First-principles data

## a-InGaZnO₄ at a low density of 5.53 g/cm³, In atom (bonded to 6 O; 2.64 Å from the defect) at interstitial H (charge +1; as a hydroxyl; nearest metals In at 2.6 Å, In at 2.6 Å, Zn at 2.8 Å, Ga at 3.0 Å and Ga at 3.0 Å)
r2SCAN results
remark: such values missed their lab check, which had only other elements; a learned potential made the glass; the sign means little, as η is near 1
quadrupole coupling constant C_Q of ¹¹⁵In: 188 MHz
quadrupolar asymmetry parameter η_Q: 0.96